DFT results

Ag in the Σ = 5 (210) symmetric tilt boundary of fcc Rh, tilt axis [001] (solute in place of Rh, solute density per area 1.24 nm⁻²) was studied in r2SCAN, where its shortest Ag–Rh interatomic distance equals 2.83 Å, its Ag solute Bader net charge equals 0.07 e and its additional expansion perpendicular to the boundary plane vs. the clean boundary equals 0.03 Å.